[HSE06] CdHg2Te3 (110) surface (F222, #22), 7.5 Å film (remark: doubtful: it includes the strain energy of another functional's geometry): surface energy = -0.04 J/m²
[TM] Ga6AlSb7 (Imm2, #44): calculated widest band gap in the vicinity of the Fermi level = 0.484 eV, calculated energy of the lowest unoccupied state relative to the highest occupied state = 0.484 eV
[r2SCAN] thortveitite-type Sc2Si2O7, Ru_Sc defect, 1 in 8: calculated energy of the lowest unoccupied state relative to the highest occupied state = 0.795 eV
[HSEsol] CrMnAl2 (P4mm), (110) surface, 8.2 Å film (remark: doubtful: it includes the strain energy of another functional's geometry): surface energy = 2.11 J/m²
[SOGGA] RbMgAgTe2 (I-4m2, #119): minimum optical phonon frequency ω_min at the Γ point (imaginary modes negative) = 49.86 cm-1, direction-averaged optical dielectric constant = 6.553, mean long-wavelength refractive index = 2.560
[r2SCAN] TiAg2 (P6/mmm), Cd substituting for Ag, 1 in 18: lattice parameter a = 4.672 Å, c lattice constant = 2.704 Å, average distance from the dopant site to its 11 nearest neighbors = 2.904 Å, change in cell volume per atom = 0.570 %
[r2SCAN] Cu2HgSiS2Te2 (C2, #5), Zn_Cu defect, 1 in 8: calculated widest band gap in the vicinity of the Fermi level = 0.279 eV, calculated energy of the lowest unoccupied state relative to the highest occupied state = 0.000 eV
[PET-MAD-S 1.6 (machine-learned potential)] RhPt2B (Pmmn, #59), neutral v_Rh defect, 32-atom cell, from the pure elements: formation energy = 0.94 eV
[WC] IrZn2Ge (0001) surface (P6_3/mmc, #194), 4.1 Å film: calculated band gap E_g = 0.00 eV
[HSE06] ordered MgS0.5Se0.5 (010) surface (Pmmn, #59), 21.3 Å film: calculated minimum direct band gap = 3.122 eV
[GAM] Y4AuGaO (P2_1/m, #11), neutral Au_Ga defect, 28-atom cell: N(E) within ~0.4 eV of E_F = 0.633 states/eV per atom
[vdW-DF3-opt2] KAg2 (P6_3/mmc, #194) (remark: doubtful: it includes the strain energy of another functional's geometry): formation energy = -0.02 eV/atom
[PBEsol] β-MoB2 (R-3m), S substituting for B (site 2 of 2), 1 in 16: energy of substitution = 5.57 eV
[PBEsol] ordered AlP0.4As0.4Sb0.2 (R3m, #160) (remark: doubtful: the gap is so narrow that the bands may be inverted): directional harmonic mean hole mass ⟨1/m_h*⟩⁻¹ = 0.281 m₀
[PBEsol] CdSn4Se5 (100) surface (I4/m, #87), 18.6 Å film: valence band maximum below the vacuum level = 4.17 eV
[PET-MAD-S 1.6 (machine-learned potential)] In6P2As3Sb (C2, #5), Ge_P defect (site 1 of 2), 1 in 6: energy of substitution = 1.23 eV
[HSE06] Y3Au2Ga (P4/mmm, #123), Sc_Y defect (next to 4 Au and 4 Ga), 1 in 12: N(E) within ~0.4 eV of E_F = 0.455 states/eV per atom
[r²SCAN+rVV10] ordered PtS0.25Se1.25Te0.5 (P3m1, #156), P_Se defect (site 1 of 5), 1 in 15: lattice parameter a = 3.797 Å, c lattice constant = 20.36 Å, average distance from the dopant site to its 3 nearest neighbors = 2.404 Å, change in cell volume per atom = -1.008 %
[r²SCAN50] ordered Cd0.2Hg0.2Mg0.3Zn0.3Se (Pm, #6) (remark: doubtful: it includes the strain energy of another functional's geometry): energy relative to the composition-weighted average of CdHgZn3Se5 and CdHgMg3Se5 in their R3m forms = 3.915 meV atom⁻¹
[PBEsol] ordered In0.2Ga0.6Al0.2P (Cm, #8): speed of sound (longitudinal, polycrystalline) = 5.992 km/s, aggregate shear-wave velocity V_S = 3.411 km/s, elastic-constant Debye temperature T_D = 408.1 K
[r2SCAN] Ir2CoNi, (100)-oriented slab, about 7 Å thick, with Fe for the outermost Co (remark: doubtful): magnetic moment = 0.95 μB/atom
[SevenNet-0 (machine-learned potential)] V2Pd5Au (I4/mmm) (remark: not the ground state): formation energy = -0.20 eV/atom
[PBEsol+DMFT] Mg4Zn3NiO8 (P3m1, #156): calculated band gap E_g = 3.27 eV
[PBEsol] ScRh4Ga3 (R-3m, #166): atomic volume = 14.0 Å^3/atom